Simulation summary

crystal	symmetry	case	method	remark	work function [eV]	experiment
Au5Hf	C2/m	(100) surface plane, 4.4 Å film	hybrid DFT (HSE06)	-	4.70	-
RuB	-	thin (11-20)-oriented layer, about 7 Å thick	DFT (PBEsol)	-	4.43	-
Fe2VSc	P4/mmm	(110) surface plane, 4.1 Å film	WC	doubtful	3.14	-
La4AuAg2Ga	R-3m	(10-10) surface, 4.6 Å film	DFT (r2SCAN)	-	2.78	-
PdPt2Si4	R-3m	(11-20) surface plane, 9.6 Å film	HISS	-	4.89	-
Pd3In	Pm-3m	(311) surface, 6.0 Å film	DFT (r2SCAN)	-	4.50	-
Hf2N	Pnnm	(001) surface plane, 4.8 Å film	DFT (r2SCAN)	-	3.51	-
B11 TiAu	P4/nmm	(100) surface, 5.0 Å film	DFT (r2SCAN)	-	3.86	-
GaNbHf2	P4/mmm	(110) surface plane, 12.1 Å film	WC	-	4.39	-
CoMo4Nb5	P4/mmm	(110) surface plane, 4.5 Å film	vdW-DF3-opt1	-	4.60	-
Ni2HfAs2	P-3m1	(11-20) surface plane, 5.9 Å film	r2SCAN+rVV10	-	4.66	-
SnCoHf2	P21/m	(100) surface plane, 16.3 Å film	HSEsol	-	4.40	-
Al2GaLa2Ge	P-6m2	(11-20) surface plane, 4.3 Å film	DFT (r2SCAN)	-	3.57	-
Ga2Ni5Si	I4/mmm	(100) surface plane, 9.1 Å film	DFT (r2SCAN)	-	4.83	-
CuSr2	I4/mmm	(100) surface plane, 9.5 Å film	hybrid DFT (HSE06)	-	2.94	-
CdPt2Ca2	-	thin (010)-oriented layer, about 9 Å thick	mBEEF	doubtful	3.46	-
Ta2Al	I41/amd	(001) surface, 19.4 Å film	DFT (r2SCAN)	-	4.59	-
ordered Cs0.5Na2.5Bi	P3m1	(11-20) surface plane, 13.6 Å film	DFT (LDA)	doubtful	2.75	-
HfTiCrN3	P3m1	(11-20) surface plane, 7.7 Å film	DFT (r2SCAN)	not the ground state; doubtful	3.54	-
PtRu	P4/mmm	(110) surface plane, 7.6 Å film	vdW-DF-cx	-	5.56	-
Nb2WTiO8	Cmmm	(010) surface, 10.3 Å film	DFT (PBEsol)	-	4.14	-
FeCoPt2	I4/mmm	(100) surface, 5.7 Å film	DFT (r2SCAN)	-	4.99	-
Sn3Ni2IrLa3	P-62m	(10-10) surface plane, 6.4 Å film	BEEF-vdW	-	2.86	-
ZnNi2Co	R-3m	(11-20) surface plane, 5.0 Å film	DFT (r2SCAN)	-	4.38	-
Hg3Yb	P63/mmc	(0001) surface plane, 9.9 Å film	DFT (r2SCAN)	-	3.89	-
ZnCuBa2	P63/mmc	(10-11) surface plane, 11.2 Å film	BEEF-vdW	-	2.48	-
Ag3Au	C2/m	(010) surface plane, 8.6 Å film	DFT (LDA)	-	4.53	-
PdPtCo2	P4/mmm	(110) surface plane, 7.5 Å film	DFT (r2SCAN)	-	4.90	-
NbO-type WN	-	(110) surface plane, 6.7 Å film	r2SCAN+SOC	-	3.65	WN (phase not stated): work function = 5 eV (capacitor top electrode material)
Ga2Au2Ba	I4/mmm	(100) surface plane, 4.5 Å film	WC	-	3.32	-
IrTe5	-	thin (010)-oriented layer, about 8 Å thick, with Se for the outermost Te	DFT (PBEsol)	-	5.03	-
Al2Ti	Pmmn	(010) surface plane, 7.5 Å film	DFT (r2SCAN)	-	4.02	-